crystal & space group & system & lab value & theory & remark & result \\
\hline
trigonal CaMg$_2$AsBi & P3m1 & - & - & PET-OMAD-S (machine-learned potential) & without LO-TO splitting & highest Γ-point phonon frequency 253 cm^-1 \\
tetragonal V$_2$O$_5$ (vanadium pentoxide) & I4/mmm & - & - & PBEsol & - & electronic density of states near the Fermi level (within about 0.2 eV) 0.322 states/eV per atom \\
Sn3N4 & P31c & - & Sn3N4 (γ, spinel, Fd-3m): band gap = 1.6 eV (direct, approximate) & HSE06@PBE & - & calculated lowest direct band-gap energy E$_{dir}$ 1.460 eV \\
MgS & P63mc & -2.25% biaxial strain in the (11-20) plane & unstrained MgS (rock salt, Fm-3m): static permittivity = 11 & PBEsol & - & total (electronic + ionic) dielectric constant 6.7 \\
skutterudite cobalt triarsenide & - & - & band gap = 0.25 eV (skutterudite, approximate) & r2SCAN & doubtful: so small a gap may close between the k-points & calculated electronic band gap 0.09 eV \\
orthorhombic Al$_2$InP$_3$ & Cmc2$_1$ & biaxially strained by -0.75% in the (001) plane & - & HSE06@PBE & - & calculated electronic band gap 2.55 eV \\
tetragonal Ag$_2$FCl & P4/mmm & - & - & PBEsol & - & calculated density 6.474 g/cm³; mean NN distance 2.503 Å; unit cell dimension a 3.721 Å; cell length c 5.007 Å; average Ag-site bond length (6 nearest neighbors) 2.588 Å \\
rhombohedral AlGa$_2$InS$_6$ & R3 & - & - & WC & - & directionally averaged hole effective mass (harmonic mean) 0.599 mₑ \\